Computed values

[revTPSS] monoclinic SnZrCa2P2N2 [P2/m, No. 10]: electronic DOS in a window of about ±0.4 eV centered on the Fermi energy = 0.203 states/eV per atom
[r2SCAN+SOC] SrScAg2 [P4/mmm], Au substituting for Ag, 1 in 16: electronic DOS in a window of about ±0.4 eV centered on the Fermi energy = 0.754 states/eV per atom
[HSE] AlZr3C2 MAX phase, B substituting for C, 1 of 16 replaced: electronic DOS in a window of about ±0.4 eV centered on the Fermi energy = 0.226 states/eV per atom
[rMS-RPBEl] hexagonal LaMg2 [P63/mmc, No. 194]: electronic DOS in a window of about ±0.4 eV centered on the Fermi energy = 1.043 states/eV per atom
[GGA-PBEsol] monoclinic In3Ti4Hf2 [C2/m, No. 12], neutral Hf-on-Ti antisite (next to 1 Hf, 6 In and 5 Ti), supercell size: 27 atoms: electronic DOS in a window of about ±0.4 eV centered on the Fermi energy = 1.009 states/eV per atom
[HISS] FeCoSi [Pnma], Ge substituting for Si, 1 in 8 (remark: doubtful: the cells may be in different spin or electronic states, so their differences needn't come from the stated change): electronic DOS in a window of about ±0.4 eV centered on the Fermi energy = 0.145 states/eV per atom, spin polarisation near the Fermi level = 45.45 %, net spin magnetisation per cell = 34 Bohr magnetons, maximum atom-resolved spin moment = 3.171 Bohr magnetons
[r²SCAN] tetragonal Ti4O5 [I4/m, No. 87], Sb substituting for Ti, 1 of 16 replaced: electronic DOS in a window of about ±0.4 eV centered on the Fermi energy = 0.422 states/eV per atom
[N12] rhombohedral GaIn3Rh3 [R-3m, No. 166]: electronic DOS in a window of about ±0.4 eV centered on the Fermi energy = 0.516 states/eV per atom
[HSE] orthorhombic Zn4AuSr2Ge3 [C222, No. 21]: electronic DOS in a window of about ±0.4 eV centered on the Fermi energy = 0.245 states/eV per atom
[r²SCAN] tetragonal CuAgSc4 [P4/mmm, No. 123] (remark: doubtful): electronic DOS in a window of about ±0.4 eV centered on the Fermi energy = 0.864 states/eV per atom
[rMS-RPBEl] monoclinic WLuO4 [P2/c, No. 13], Ta substituting for W, 1 of 4 replaced: electronic DOS in a window of about ±0.4 eV centered on the Fermi energy = 0.371 states/eV per atom
[N12] AgCuAl6 [Fm-3m], Mn substituting for Cu, 1 in 4: electronic DOS in a window of about ±0.4 eV centered on the Fermi energy = 0.409 states/eV per atom, net spin magnetisation per cell = 2.423 Bohr magnetons, maximum atom-resolved spin moment = 2.349 Bohr magnetons
[r²SCAN] La2TiIr3Si4 [P-4m2]: electronic DOS in a window of about ±0.4 eV centered on the Fermi energy = 0.611 states/eV per atom
[r²SCAN] monoclinic Sn3Ge5Si4 [Pm, No. 6], B substituting for Si (next to 3 Ge and 1 Si), with 25% boron: electronic DOS in a window of about ±0.4 eV centered on the Fermi energy = 0.176 states/eV per atom
[r2SCAN+SOC] Ni2MoGe3 [Pmc21], Al substituting for Ge (next to 4 Mo and 2 Ni), 1 in 12: electronic DOS in a window of about ±0.4 eV centered on the Fermi energy = 0.312 states/eV per atom
[GGA-PBEsol] tetragonal Pd4LaSr3 [P4/mmm, No. 123], neutral missing Sr atom (8-fold site), supercell size: 32 atoms: electronic DOS in a window of about ±0.4 eV centered on the Fermi energy = 0.406 states/eV per atom
[GGA-PBEsol] rhombohedral Fe17Y2 [R-3m, No. 166], neutral missing Fe atom (13-fold site), supercell size: 38 atoms: electronic DOS in a window of about ±0.4 eV centered on the Fermi energy = 1.236 states/eV per atom, spin polarisation near the Fermi level = 1.60 %, net spin magnetisation per cell = 59.5 Bohr magnetons, maximum atom-resolved spin moment = 2.842 Bohr magnetons
[HISS+SOC] cubic Cu3Ba4O6Se [Im-3m, No. 229], neutral interstitial O, supercell size: 28 atoms: electronic DOS in a window of about ±0.4 eV centered on the Fermi energy = 0.123 states/eV per atom
[GGA-PBEsol] trigonal Al3Pt2 [P-3m1, No. 164], Ta substituting for Pt, 1 of 18 replaced: electronic DOS in a window of about ±0.4 eV centered on the Fermi energy = 0.289 states/eV per atom
[DFT-LDA] orthorhombic Ti2SiGe3 [C222, No. 21], Sn substituting for Si, 1 of 6 replaced: electronic DOS in a window of about ±0.4 eV centered on the Fermi energy = 0.405 states/eV per atom
[BEEF-vdW] orthorhombic ZnAg2Ni10Sb3 [Pmm2, No. 25], two dopants in close proximity: electronic DOS in a window of about ±0.4 eV centered on the Fermi energy = 0.781 states/eV per atom
[TM] cubic Pt7Sc [Fm-3m, No. 225]: electronic DOS in a window of about ±0.4 eV centered on the Fermi energy = 0.951 states/eV per atom
[rVV10] Sn2S3Te [P1], neutral O interstitial, 24-atom cell: electronic DOS in a window of about ±0.4 eV centered on the Fermi energy = 0.254 states/eV per atom
[HSE] B8 AlP, Si substituting for P, 1 of 24 replaced: electronic DOS in a window of about ±0.4 eV centered on the Fermi energy = 0.132 states/eV per atom
[vdW-DF3-opt1] orthorhombic GaIrSc [Pnma, No. 62]: electronic DOS in a window of about ±0.4 eV centered on the Fermi energy = 0.542 states/eV per atom
[HISS] orthorhombic Sn4Cu3Au4Ni [Pmmm, No. 47], neutral interstitial Sn, supercell size: 24 atoms: electronic DOS in a window of about ±0.4 eV centered on the Fermi energy = 0.279 states/eV per atom
[r2SCAN+SOC] A15 Nb3Si [Pm-3n, No. 223], As substituting for Si, 1 of 8 replaced: electronic DOS in a window of about ±0.4 eV centered on the Fermi energy = 0.988 states/eV per atom
[r2SCAN+SOC] cubic GaPtSi [F-43m, No. 216] (remark: doubtful): electronic DOS in a window of about ±0.4 eV centered on the Fermi energy = 0.341 states/eV per atom
[r2SCAN+SOC] tetragonal NbCs2ClI5 [I4mm, No. 107]: electronic DOS in a window of about ±0.4 eV centered on the Fermi energy = 0.750 states/eV per atom
[HSE] tetragonal CuPd9Zr2 [P4/mmm, No. 123]: electronic DOS in a window of about ±0.4 eV centered on the Fermi energy = 0.377 states/eV per atom
[r2SCAN+D3(BJ)] tetragonal Cu3SbSe4 [I-42m, No. 121], Ga substituting for Sb, 1 of 4 replaced: electronic DOS in a window of about ±0.4 eV centered on the Fermi energy = 0.372 states/eV per atom
[r²SCAN] triclinic Ga3PtY3 [P-1, No. 2], neutral interstitial H, supercell size: 28 atoms: electronic DOS in a window of about ±0.4 eV centered on the Fermi energy = 0.556 states/eV per atom